Crystal	Case	Theory	Remark	Result
H at the Σ3 (112)[1-10] symmetric tilt grain boundary in bcc Mo	one solute atom per 0.73 nm²	RPBE	only its sign in r2SCAN was checked against measurements	solute-induced change in the work of separation per solute atom in the Rice-Wang model, lowest-energy site on either fracture surface (negative = embrittling) -0.87 eV
Ti at the Σ5 (310)[001] symmetric tilt grain boundary in fcc Cu	one solute atom per 0.81 nm²	DFT-r2SCAN	only its sign was checked against measurements	Rice-Wang ΔW$_{sep}$ per solute, no solute migration to a better surface site after cleavage (< 0 embrittling) 1.10 eV; ΔW$_{sep}$ (solute at its as-cleaved surface site) 0.22 J m⁻²
N at the Σ3 (112)[1-10] symmetric tilt grain boundary in fcc Rh	one solute atom per 0.71 nm²	DFT-PBEsol	only its sign in r2SCAN was checked against measurements	solute-induced change in the work of separation per solute atom in the Rice-Wang model, lowest-energy site on either fracture surface (negative = embrittling) -1.68 eV
Cu at the Σ3 (112)[1-10] symmetric tilt grain boundary in fcc Ir	one solute atom per 0.72 nm²	RPBE	only its sign in r2SCAN was checked against measurements	solute-induced change in the work of separation per solute atom in the Rice-Wang model, lowest-energy site on either fracture surface (negative = embrittling) -0.72 eV